Calculated properties

VInO3 in R-3
functional: DFT-PBEsol
remark: doubtful: the k-mesh, or the interpolation on it, may be too coarse
Voigt–Reuss–Hill shear modulus: 51.99 GPa
Young's modulus E in the Hill approximation: 142.9 GPa
elastic modulus C11: 265.4 GPa
elastic modulus C12: 188.1 GPa
elastic modulus C13: 146.0 GPa
elastic modulus C33: 235.6 GPa

Pd7Co in Fm-3m
functional: EAM (force field)
Voigt–Reuss–Hill shear modulus: 57.01 GPa
Young's modulus E in the Hill approximation: 156.3 GPa
elastic modulus C11: 245.9 GPa
elastic modulus C12: 179.8 GPa
elastic modulus C44: 82.13 GPa
Poisson's ratio (Hill): 0.371

Sr₃Se₂Te in P3̄m1, no. 164
functional: PET-OMAD-S (machine-learned potential)
Voigt–Reuss–Hill shear modulus: 25.61 GPa
Young's modulus E in the Hill approximation: 63.47 GPa
elastic modulus C11: 73.32 GPa
elastic modulus C12: 21.76 GPa
elastic modulus C13: 27.72 GPa
elastic modulus C33: 63.78 GPa

BaSn2Te3 in P-3m1
functional: PET-OMAD-S (machine-learned potential)
Voigt–Reuss–Hill shear modulus: 20.99 GPa
Young's modulus E in the Hill approximation: 52.93 GPa
elastic modulus C11: 63.15 GPa
elastic modulus C12: 17.41 GPa
elastic modulus C13: 29.42 GPa
elastic modulus C33: 52.97 GPa

HgZn₃Se₃Te in P3m1, no. 156
functional: DFT-PBEsol
Voigt–Reuss–Hill shear modulus: 22.04 GPa
Young's modulus E in the Hill approximation: 58.42 GPa
elastic modulus C11: 84.51 GPa
elastic modulus C12: 42.41 GPa
elastic modulus C13: 35.31 GPa
elastic modulus C33: 108.0 GPa

RbKAlF₅ in Pmmm, no. 47
functional: SevenNet-0 (machine-learned potential)
Voigt–Reuss–Hill shear modulus: 14.57 GPa
Young's modulus E in the Hill approximation: 36.86 GPa
Poisson's ratio (Hill): 0.265
polycrystalline longitudinal sound velocity: 4.003 km/s
aggregate shear-wave velocity VS: 2.263 km/s
ΘD (elastic): 286.0 K

TiVW₂N₂ in Imm2, no. 44
functional: PET-OMAD-S (machine-learned potential)
Voigt–Reuss–Hill shear modulus: 118.4 GPa
Young's modulus E in the Hill approximation: 309.0 GPa
Poisson's ratio (Hill): 0.304
polycrystalline longitudinal sound velocity: 5.925 km/s
aggregate shear-wave velocity VS: 3.143 km/s
ΘD (elastic): 464.4 K

Fe₂CoNi₅ in P2/m, no. 10
functional: PET-OMat-S (machine-learned potential)
Voigt–Reuss–Hill shear modulus: 89.55 GPa
Young's modulus E in the Hill approximation: 231.1 GPa
highest phonon frequency at q = 0 for the cell used in the calculation: 277.7 1/cm
energy relative to the composition-weighted average of Co₃Ni₅ and Fe₃Ni₅ in their P2/m forms: -27.41 meV atom⁻¹
Poisson's ratio (Hill): 0.290
polycrystalline longitudinal sound velocity: 5.888 km/s

SrLaAg₂Ga₂ in P3̄m1, no. 164
functional: SevenNet-0 (machine-learned potential)
Voigt–Reuss–Hill shear modulus: 15.34 GPa
Young's modulus E in the Hill approximation: 41.09 GPa
elastic modulus C11: 80.26 GPa
elastic modulus C12: 43.19 GPa
elastic modulus C13: 30.25 GPa
elastic modulus C33: 43.80 GPa

Bi₁₂SnO₂₀ in I23, no. 197
functional: MACE-MPA-0 (machine-learned potential)
Voigt–Reuss–Hill shear modulus: 26.60 GPa
Young's modulus E in the Hill approximation: 66.36 GPa
elastic modulus C11: 92.47 GPa
elastic modulus C12: 19.42 GPa
elastic modulus C44: 21.47 GPa
Poisson's ratio (Hill): 0.247

Sr₂LaAl₉ in R3̄m, no. 166
functional: PET-OMat-S (machine-learned potential)
Voigt–Reuss–Hill shear modulus: 37.44 GPa
Young's modulus E in the Hill approximation: 92.13 GPa
elastic modulus C11: 107.1 GPa
elastic modulus C12: 31.13 GPa
elastic modulus C13: 28.24 GPa
elastic modulus C33: 123.9 GPa

SrTiF₆ (strontium hexafluorotitanate) in R3̄, no. 148
functional: DFT-PBEsol
Voigt–Reuss–Hill shear modulus: 19.80 GPa
Young's modulus E in the Hill approximation: 52.55 GPa
elastic modulus C11: 78.17 GPa
elastic modulus C12: 27.13 GPa
elastic modulus C13: 46.24 GPa